Computed values

Within r2SCAN on r2SCAN+rVV10 geometries, a free-standing β-Ga₂O₃ (2̄01) slab (C2/m phase) with 6 cation layers (planes indexed in a 12.2 × 3.0 × 5.8 Å lattice, (2×1) surface mesh, loading of 2 H₂O/45 Å² on each face) (remark: not checked against measurements) is found to have an energy relative to the bulk β (C2/m) phase and free H2O at 0 K of -2.7 meV per cation.